Calculated properties

TiV6Mo5 [Cmmm], (010) surface, 19.4 Å film | DFT-PBEsol | surface energy per unit area: 2.85 J/m2
trigonal Ce2N2Se (11-20) [No. 164], 7.8 Å film | DFT-HSE06 | surface energy per unit area: 0.98 J/m2
hexagonal Co3FeSc2 (10-10) [No. 194], 12.6 Å film | PET-OMat-S (machine-learned potential) | surface energy per unit area: 1.78 J/m2
Cs2BaSn2S4 [C2/m], (010) surface, 8.3 Å film | DFT-r2SCAN | surface energy per unit area: 0.22 J/m2
orthorhombic InAuLa (110) [No. 62], 8.1 Å film | DFT-PBEsol | surface energy per unit area: 1.14 J/m2
tetragonal CrGeO4 (110) [No. 109], 4.4 Å film | DFT (LDA) (remark: doubtful: it includes the strain energy of another functional's geometry) | surface energy per unit area: 1.50 J/m2
Sc4Co [I4/m], (101) surface, 5.9 Å film | DFT-HSE06 (remark: doubtful: it includes the strain energy of another functional's geometry) | surface energy per unit area: 1.24 J/m2
SrPdSi3 [I4mm], (100) surface, 6.4 Å film | HSEsol (remark: doubtful: it includes the strain energy of another functional's geometry) | surface energy per unit area: 1.04 J/m2
orthorhombic RuMo5Nb6 (001) [No. 71], 20.3 Å film | DFT-HSE06 (remark: doubtful: it includes the strain energy of another functional's geometry) | surface energy per unit area: 3.02 J/m2
orthorhombic CsIO3 (110) [No. 31], 15.0 Å film | MACE-MPA-0 (machine-learned potential) | surface energy per unit area: 0.24 J/m2
tetragonal Hg4MgSTe4 (100) [No. 119], 9.1 Å film | DFT-HSE06 | surface energy per unit area: 0.15 J/m2
hexagonal InAu2Sr (10-10) [No. 194], 12.4 Å film | r2SCAN-L (remark: doubtful: it includes the strain energy of another functional's geometry) | surface energy per unit area: 0.78 J/m2